Sr2GeSiN4 (space group I-4) by MACE-MPA-0+D3(BJ) (machine-learned potential) (remark: without LO-TO splitting) => highest zone-center phonon frequency 848 cm-1
zirconium(IV) selenide (ZrSe2) (space group Pnma) by SevenNet-l3i5 (machine-learned potential) (remark: without LO-TO splitting) => highest zone-center phonon frequency 239 cm-1
In3Ga4Sb7 (space group R3m) by PET-OMat-S+D3(BJ) (machine-learned potential) (remark: without LO-TO splitting) => highest zone-center phonon frequency 213 cm-1
3R-niobium(IV) selenide by GFN1-xTB (tight binding) (remark: doubtful: it relaxed to a cell whose proportions differ from the given one's by over 8%; without LO-TO splitting) => highest zone-center phonon frequency 269 cm-1
Hf3SnO8 (space group P-43m) by DFT-r2SCAN (remark: without LO-TO splitting) => highest zone-center phonon frequency 740 cm-1
Lu5YO9 (space group P31m) by SevenNet-0 (machine-learned potential) (remark: without LO-TO splitting) => highest zone-center phonon frequency 570 cm-1
Br3F (space group Cmc21), at 4 GPa by DFT (LDA) (remark: without LO-TO splitting) => highest zone-center phonon frequency 300 cm-1
Ba2RuZnO6 (space group Fm-3m), +2% strain along the [111] axis, no transverse cell relaxation by DFT-PBEsol (remark: not the ground state; without LO-TO splitting) => highest zone-center phonon frequency 699 cm-1
Sn2TiS3Se3 (space group P3m1), at 2 GPa by rVV10 (remark: without LO-TO splitting) => highest zone-center phonon frequency 329 cm-1
Al5NAs4 (space group Imm2) by PET-OMat-S (machine-learned potential) (remark: without LO-TO splitting) => highest zone-center phonon frequency 631 cm-1
Sr2PtPd3 (space group R-3m), -1.6% equibiaxial strain in (10-10) by DFT-PBEsol (remark: without LO-TO splitting) => highest zone-center phonon frequency 231 cm-1
Ti4HfRu (space group P4/mmm) by PET-MAD-S 1.6 (machine-learned potential) (remark: without LO-TO splitting) => highest zone-center phonon frequency 295 cm-1
HfSnSi2CGe3 (space group Cm) by DFT-HSE06 (remark: without LO-TO splitting) => highest zone-center phonon frequency 718 cm-1
V4FeW3 (space group Im-3m), applied [110]–[001] shear of +3.6% by DFT-r2SCAN (remark: without LO-TO splitting) => highest zone-center phonon frequency 329 cm-1
LaLuCu2O2Se2 (space group P4mm), -0.8% strain applied along the [100] axis by r2SCAN+D4 (remark: without LO-TO splitting) => highest zone-center phonon frequency 504 cm-1
LaHg3Al (space group I4mm), -1% equibiaxial strain in (001) by DFT-PBEsol (remark: without LO-TO splitting) => highest zone-center phonon frequency 311 cm-1